We ran B2GP-PLYP-D3(BJ)//ωB97X-D3(BJ) on the gas-phase dissociative electron attachment e⁻ + IrCp(C2H4)2 → IrCp(C2H4)⁻ + C2H4 (remark: not checked against measurements) and found that its thermodynamic threshold (T = 0 K) is 1.40 eV.
We ran LAK on r²SCAN geometries on an O atom (bonded to 1 In, 1 Ga and 1 Zn; 3.14 Å from the defect) at an O vacancy (charge 0; the missing O was bonded to 1 In, 1 Ga and 1 Zn; nearest metals Ga at 1.4 Å, Zn at 1.6 Å, In at 2.4 Å, Ga at 3.1 Å and In at 3.4 Å) in amorphous mixed oxide of indium, gallium and zinc in the atomic proportions 1:3:2 (remark: such values missed their lab check; a learned potential made the glass) and found that its C_Q(¹⁷O) is 5.09 MHz.
When the Au<sub>Si</sub> defect in beta-silicon nitride (charge +1, spin 1, about C1 symmetry, nucleus: Si with 4 N at 1.69 to 1.77 Å, 3.3 Å from the atom with the most spin) is calculated with r²SCAN on HSE06 geometries, the N↑ − N↓ in the atom's Voronoi cell is 0.008 electrons.
We ran ωB97M(2)//PBE0-D3(BJ) on the gas-phase reaction SbH2Ph → SbH + C6H6 (remark: not checked against measurements; the products need a change of spin) and found that its enthalpy of activation at 298 K (one step) is 151.0 kJ/mol.
We ran PBEsol (partly with r²SCAN force constants) + T-matrix and Boltzmann transport on the Ce<sub>Al</sub> defect in alpha-aluminum oxide in R-3c (direction-averaged, q = +1, n<sub>def</sub> = 1e20 cm⁻³, carrier-phonon scattering not included) (remark: the same calculation in r2SCAN missed its lab check on dopants that give free carriers; the defect's scattering is probably a little low; may not be converged in the phonon mesh) and found that its lattice thermal conductivity κ<sub>L</sub> at 300 K for a boundary mean free path of 20 nm is 10.1 W m-1 K-1, its lattice thermal conductivity κ<sub>L</sub> at 300 K for a boundary mean free path of 100 nm is 14.9 W m-1 K-1 and its lattice thermal conductivity κ<sub>L</sub> at 300 K for a boundary mean free path of 1000 nm is 20.2 W m-1 K-1.
When B_S defect in a free-standing 2H-MoS<sub>2</sub> monolayer is calculated with rev-vdW-DF2, the preferred charge state when the Fermi level lies at the middle of the band gap is -1 e.
When thermal atomic layer deposition of molybdenum on Mo(110) from molybdenum acetylacetonate (Mo(acac)3) and SiH(CH<sub>3</sub>)<sub>3</sub> (doses: 10 Pa for 2 s then 100 Pa for 10 s, with 5 s purges, acac: acetylacetonate) is calculated with a mean-field microkinetic model on r²SCAN+rVV10//rev-vdW-DF2 (worse than guessing on published processes) (remark: this model missed its lab check; the precursor already loosens a ligand as it lands; the model has no sink for the precursor's carbon, so any that stays limits growth; no growth of Mo, with solid MoC favoured; that may be false, as this functional puts deposition too far uphill), the net GPC (Mo, 100 °C) is 0.00 atoms/nm².
We ran RPBE//r²SCAN+rVV10 on the reaction Sc* + 3 F* + 2 NH3(g) → Sc vacancy + ScF3(NH3)2(g) at a top Sc atom (originally bonded to 5 F) on ScF3(100) at its fivefold site (1.62 nm² cell) (remark: not checked against measurements; the vacancy's form may be peculiar to r2SCAN+rVV10) and found that its ΔE<sub>overall</sub> per atom removed is 2.68 eV.
When NiP3 in Im-3 (r2SCAN structure) is calculated with HSE06 + Boltzmann transport with a constant mean free path (remark: the same calculation in r2SCAN missed its lab check), the weak-field ordinary Hall coefficient at 295 K is 4.19 ×10⁻¹⁰ m³/C.
We ran PBEsol on aluminum and gadolinium co-doped monoclinic Hf<sub>0.5</sub>Zr<sub>0.5</sub>O<sub>2</sub> (P21/c) on 6.25% and 6.25% of cation sites respectively, with 3.12% of O sites vacant for charge compensation (fully relaxed Hf<sub>14</sub>Zr<sub>14</sub>Al<sub>2</sub>Gd<sub>2</sub>O<sub>62</sub> supercell, one special quasi-random structure) (remark: not checked against measurements; a more distorted form of the stress-free monoclinic phase is lower) and found that its minimum pseudocubic lattice parameter is 5.154 Å, its intermediate pseudocubic lattice parameter is 5.168 Å and its largest pseudocubic lattice parameter is 5.297 Å.
When one Ca atom on free-standing monolayer 1H-TaS2 with one S vacancy in the upper face (at the transition state for passing through) is calculated with rev-vdW-DF2, the vertical displacement from the sheet midplane, upward positive is 0.33 Å, the atoms-in-molecules (AIM) charge on Ca is 1.35 e, the local magnetic moment on the Ca atom from Hirshfeld partitioning is 0.00 Bohr magnetons, the net spin moment is 0 Bohr magnetons, the shortest Ca-S distance is 2.51 Å and the shortest Ca-Ta distance is 3.24 Å.
When (OH)_S defect in isolated 1L 1T-PtS<sub>2</sub> is calculated with rev-vdW-DF2 (remark: its spin or shape changed in this method; not checked against measurements), the formation energy when neutral (from O2 gas, H2 gas and α-S) is -0.50 eV.
We ran r²SCAN molecular dynamics on one impact of a neutral 12 eV He atom on bare Si(100), with buckled dimers (p(2×2)) (incident along the normal, aimed at a point 0.1 Å from the middle of the widest gap between the top atoms, on a line that passes 2.00 Å from Si 1.4 Å below the top and 0.10 Å from Si 2.7 Å below the top, slab at 0 K) (remark: not checked against measurements; one trajectory, not a mean) and found that its number of substrate bonds left broken is 0.00.
When Ta substituting for Cu at the (101)[010] symmetric tilt grain boundary in θ-CuAl<sub>2</sub> (number of solute atoms per unit GB area = 1.08 nm⁻²) is calculated with r2SCAN (remark: not checked against measurements; a lower structure of the clean boundary exists), the segregation energy from the same sort of site in bulk CuAl<sub>2</sub> (negative if bound) at the most stable site is -0.72 eV.
When the gas-phase dissociative ionization e⁻ + ZnMe(SiH3) → ZnMe⁺ + SiH3 + 2 e⁻ is calculated with CCSD(T)//ωB97X-D3(BJ) (remark: not checked against measurements), the thermodynamic threshold (T = 0 K) is 10.26 eV.
When W vacancy in amorphous W<sub>50</sub>Si<sub>20</sub>N<sub>30</sub> (arithmetic mean over sites) is calculated with PBEsol on r²SCAN geometries (remark: not checked against measurements; a learned potential made the glass; sites were chosen for an easy hop of the host's atom), the E<sub>form</sub> with bulk W as the reference is 1.54 eV.